bare Ru(0001) versus methylated amorphous SiO2 (a model of SiOCH), with 2.8 Si-CH3 and 1.4 OH per nm², initial uptake of bis(ethylcyclopentadienyl)ruthenium after the inhibitor CF3COOH (100 Pa; a layer with a one-molecule gap in each cell wherever it stays), precursor at 10 Pa; transition-state theory on rev-vdW-DF2//r2SCAN+rVV10 (no better than guessing on published processes) (remark: this method missed its lab check on sticking probabilities; first steps on ideal surfaces, not a film's selectivity; one patch of a glass that a learned potential made; the limits are for a further step that takes 1 s or no time; the slab may have a lower form; this approach missed its lab check on selectivity); lower limit of the common logarithm of the Ru(0001)-to-SiOCH uptake-rate ratio at 150 °C: -0.7; upper bound for the uptake rate on Ru(0001) relative to that on SiOCH, as log10, at 150 °C: 2.2